DFT results

transition-state theory on HSE06-D3(BJ)//r2SCAN+rVV10 predicts that the reaction Si2H6(g) → SiH3* + SiH3* (dissociative adsorption; SiH3 goes to the Ge atom and SiH3 to the Si atom) at two bonded surface atoms (bare Si and bare Ge) on otherwise hydrogen-terminated Si(110) surface (A = 1.25 nm² per surface cell) (remark: r2SCAN+rVV10 missed its lab check on barriers) has a log10 of the rate constant in s⁻¹ from the adsorbed state at 800 °C of 9.7 and a log10 of the rate constant in s⁻¹ from the adsorbed state at 1000 °C of 10.0. transition-state theory on HSE06-D3(BJ)//r2SCAN+rVV10 predicts that the etch step (*Si)SiH2Cl + HF(g) + H2O(g) → *SiH + H2O(g) + SiH2ClF(g) (HF breaking the last Si-Si back bond, with H2O as the proton's relay) on Si(111), with one H on each top Si atom (1.15 nm² cell) (remark: r2SCAN+rVV10 missed its lab check on barriers) has a log10 of the rate constant in s⁻¹ for reaction from the adsorbed state at 25 °C of -9.8, a log10 of the rate constant in s⁻¹ for reaction from the adsorbed state at 250 °C of -1.3 and a log10 of the rate constant in s⁻¹ for reaction from the adsorbed state at 600 °C of 3.1. transition-state theory on r2SCAN+rVV10 gives the reaction O-SiMe3* + HfCl4 → O-HfCl3* + SiMe3Cl (inhibitor's displacement; following O-H* + SiMe3(NMe2) → O-SiMe3* + HNMe2; the grafted Si is bonded to one O of the surface) on α-cristobalite SiO2(101) with 4.9 single silanols per nm² (1.63 nm² cell) (remark: not checked against measurements) a log10 of the rate constant in s⁻¹ from the adsorbed state at 400 °C of -3.2.